Simulation summary

Neutral interstitial hydrogen (H_i) in MoSTe (P3m1, trigonal) (periodic cell with 36 atoms) was studied in DFT (LDA), where its calculated occupied-unoccupied gap equals 0.000 eV.
Within B1WC, Cs2MnBr6 (Fm-3m, cubic) is found to have a calculated occupied-unoccupied gap of 1.417 eV and a maximum site-projected spin moment of 3.363 μ_B.
Neutral interstitial lithium (Li_i) in TiPtSi (Pnma, orthorhombic) (periodic cell with 24 atoms) was studied in TPSSh, where its calculated occupied-unoccupied gap equals 0.000 eV.
Selenium-site tellurium (Te_Se) (site 5 of 5) in Zr2Pt3S5Se5 (P3m1, trigonal) (1 out of 15) was studied in HSE06+D3(BJ), where its calculated occupied-unoccupied gap equals 0.129 eV and its calculated max. energy gap near EF equals 0.602 eV.
In2Ga2AsSb3 (Pm) was studied in r2SCAN+rVV10, where its calculated occupied-unoccupied gap equals 0.000 eV.
Within DFT-r2SCAN, Cl substituting for S (site 4 of 4) in a sheet of Hf3TiS4Se4 (1 in 12) is found to have a calculated occupied-unoccupied gap of 0.000 eV.
Within SCAN0, oxygen-site arsenic (As_O) (site 2 of 3) in zinkosite (ZnSO4) (dopant: As, 3.12%) is found to have a calculated occupied-unoccupied gap of 3.453 eV, a total spin moment ms of the cell of 1 μ_B and a maximum site-projected spin moment of 0.439 μ_B.
Tellurium-site bismuth (Bi_Te) in MgY2Te4 (I41/amd, tetragonal) (1 out of 16) was studied in DFT-HSE06 (remark: doubtful: a missing or small moment may come from starting with too little spin, or none), where its calculated occupied-unoccupied gap equals 0.000 eV.
Within vdW-DF2, a neutral Cu vacancy in CuSnBi (F-43m) (24-atom cell) is found to have a calculated occupied-unoccupied gap of 0.000 eV.
Within vdW-DF-cx, the neutral tin self-interstitial (Sn_i) in Sn2Pt2S3Se5 (P3m1, trigonal) (periodic cell with 48 atoms) is found to have a calculated occupied-unoccupied gap of 0.000 eV.
The neutral lead self-interstitial (Pb_i) in Pb2SeTe (Pmmn, orthorhombic) (periodic cell with 32 atoms) was studied in DFT (LDA), where its calculated occupied-unoccupied gap equals 0.000 eV.
A neutral vacant oxygen site (Va_O) (next to 1 Rh) in Ba3Rh2BiO9 (P-3m1, trigonal) (periodic cell with 30 atoms) was studied in optB88-vdW, where its calculated occupied-unoccupied gap equals 0.000 eV.